Computed values

According to rev-vdW-DF2//r2SCAN+rVV10, HCOOH adsorbate on non-crystalline Al2O3 with an areal density of 7.2 OH groups per nm² (coverage 0.90 per nm², intact) (remark: not checked against measurements; one small patch, and a learned potential made the glass; the surface is metastable, as it has a lower form; at best metastable, as a reacted form is lower in r2SCAN+rVV10) has an adsorbate binding energy Eb (more negative = stronger binding) of -1.15 eV.